Simulation summary

## Ga2O3 in the amorphous state, O atom (bonded to 4 Ga; to 3 Ga without the defect; 2.97 Å from the defect) at interstitial H (charge -1; as a hydroxyl; nearest metals Ga at 2.6 Å, Ga at 2.6 Å, Ga at 2.8 Å, Ga at 2.9 Å and Ga at 3.1 Å)
r2SCAN results
remark: not checked against measurements; a learned potential made the glass; metals trap two of the electrons, and in HSE06 such forms are almost never as stable as charge +1; includes a lasting rearrangement of the glass; without the cell's charged background, about 0.2 eV higher per unit of positive charge; with the core hole its sign may differ
initial-state O 1s binding energy relative to the average for oxygen in the defect-free film: 0.29 eV
O 1s binding energy shift without final-state effects, relative to the same atom in the absence of the defect: 0.26 eV